First-principles data

Within r²SCAN, MgTaN2 in I41/amd is found to have an elongation of the Wulff shape of 1, a flatness of the equilibrium crystal habit of 1.1, an area fraction of the dominant facet family in the Wulff shape of 60 %, a ⟨γ⟩_Wulff of 1.43 J/m², a formation energy of a 5-nanometer particle of -1.157 eV/atom and a sphericity of the equilibrium crystal shape of 0.81.

BiThTe in P4/nmm was studied in r2SCAN+rVV10, where its elongation of the Wulff shape equals 1, its flatness of the equilibrium crystal habit equals 1.141, its area fraction of the dominant facet family in the Wulff shape equals 44 %, its ⟨γ⟩_Wulff equals 0.70 J/m², its formation energy of a 5-nanometer particle equals -0.916 eV/atom and its sphericity of the equilibrium crystal shape equals 0.93.

Within r2SCAN+rVV10, Cs2AgTaS4 in Fddd is found to have an elongation of the Wulff shape of 2.27, a flatness of the equilibrium crystal habit of 1.05, an area fraction of the dominant facet family in the Wulff shape of 35 %, a ⟨γ⟩_Wulff of 0.25 J/m², a formation energy of a 5-nanometer particle of -1.183 eV/atom and a sphericity of the equilibrium crystal shape of 0.83.

Sc2NiGa3 in Cm was studied in r²SCAN, where its elongation of the Wulff shape equals 1.03, its flatness of the equilibrium crystal habit equals 1.18, its area fraction of the dominant facet family in the Wulff shape equals 27 %, its ⟨γ⟩_Wulff equals 1.348 J/m², its formation energy of a 5-nanometer particle equals -0.489 eV/atom and its sphericity of the equilibrium crystal shape equals 0.93.

ScIr2Sn2 in Pmmn was studied in r2SCAN+rVV10, where its elongation of the Wulff shape equals 1.02, its flatness of the equilibrium crystal habit equals 1.04, its area fraction of the dominant facet family in the Wulff shape equals 31 %, its ⟨γ⟩_Wulff equals 1.54 J/m², its formation energy of a 5-nanometer particle equals -0.428 eV/atom and its sphericity of the equilibrium crystal shape equals 0.94.

Within r²SCAN, Sr4Ru4O11 in Pm (remark: with most of the surface rearranged) is found to have an elongation of the Wulff shape of 1.04, a flatness of the equilibrium crystal habit of 1.02, an area fraction of the dominant facet family in the Wulff shape of 18 %, a ⟨γ⟩_Wulff of 1.051 J/m², a formation energy of a 5-nanometer particle of -1.846 eV/atom and a sphericity of the equilibrium crystal shape of 0.95.

Zr2InN MAX phase was studied in r2SCAN+rVV10, where its elongation of the Wulff shape equals 1.23, its flatness of the equilibrium crystal habit equals 1, its area fraction of the dominant facet family in the Wulff shape equals 46 %, its ⟨γ⟩_Wulff equals 1.86 J/m², its formation energy of a 5-nanometer particle equals -1.013 eV/atom and its sphericity of the equilibrium crystal shape equals 0.94.

Pd3As in I-4 was studied in r²SCAN, where its elongation of the Wulff shape equals 1.21, its flatness of the equilibrium crystal habit equals 1, its area fraction of the dominant facet family in the Wulff shape equals 43 %, its ⟨γ⟩_Wulff equals 1.13 J/m², its formation energy of a 5-nanometer particle equals -0.231 eV/atom and its sphericity of the equilibrium crystal shape equals 0.94.